Calculated properties

r2SCAN predicts that tetragonal In4Ca5Ge (P4/mmm) has a resistivity times mean free path along worst axis of 19.7 ×10⁻¹⁶ Ω m².

r2SCAN gives orthorhombic Zn9Ir2Y3 (Immm) a states at the Fermi level per eV per atom of its element (Y 4d) of 1.21, a states at the Fermi level per eV per atom of its element (Ir 5d) of 0.53 and a states at the Fermi level per eV per atom of its element (Zn 3d) of 0.015.

r2SCAN gives Fe2Rh3Ir4 (C2/m) a mean Bader charge (Fe) of 0.71 e, a mean Bader charge (Rh) of -0.17 e and a mean Bader charge (Ir) of -0.23 e.

r2SCAN gives tetragonal ZnAu9Ag2 (P4/mmm) a colour CIELAB (L*) of 89, a colour CIELAB (a*) of 6, a colour CIELAB (b*) of 30 and a colour CIELAB (C*) of 30.